First-principles data

crystal	space group	method	energy spacing of the two uppermost valence bands [eV]
CsK2Bi	Fm-3m	r2SCAN+rVV10	0.00
La2H2TeSe	P-3m1	r2SCAN	0.00
TlBa4SbO8	Cmmm	r2SCAN	0.21
HfRhBi	F-43m	r2SCAN	0.00
KMgInCl6	P-31c	r2SCAN+rVV10	0.00
Sr2Ti6O11N2	Cm	r2SCAN	0.36
BaSrAuAs	F-43m	r2SCAN+rVV10	0.80
Mg3SnBr8	R-3m	r2SCAN+rVV10	1.54
CuInIBr3	P1	r2SCAN+rVV10	0.01
ordered In0.5Ga0.5Br2	P2/c	r2SCAN+rVV10	0.04
Cu4Ga3AlSe8	P1	r2SCAN	0.05
C11H14ClN3O2S	P-1	r2SCAN+rVV10	0.05
KNaMoS4	P21/m	r2SCAN+rVV10	0.00
LiGa(PO4)F	P-1	r2SCAN	0.15
Tl3TmSb2Se6	C2/m	r2SCAN+rVV10	0.38
Rb2CeSnSe4	P2/m	r2SCAN+rVV10	1.06
dicalcium silicate	C2/c	r2SCAN	0.00
Li4HoTm3S8	R-3m	r2SCAN	0.02
Na2TiSiS5	Cmc21	r2SCAN	0.00
NaAsS2	P2_1/c	r2SCAN	0.02
potassium cyanate	R3m	r2SCAN	0.00
BaLaMnN4	P2_1/m	r2SCAN	0.00
C7H6ClNO5	P2_1	r2SCAN+rVV10	0.00
C14H32N6	P-1	r2SCAN+rVV10	0.00
LaVN3	P1	r2SCAN	0.58
potassium silver nitrate	P2_1/c	r2SCAN	0.00
Au2O2(SO4)	Pc	r2SCAN	0.00
Li2BeGeS4	I-4	r2SCAN	0.19
Sr2ZnUO6	P2_1/c	r2SCAN	0.00
LiPdF5	C2/c	r2SCAN	0.00
Cs3KAg2H6	P-3m1	r2SCAN+rVV10	0.24
TaICl3	Immm	r2SCAN+rVV10	0.31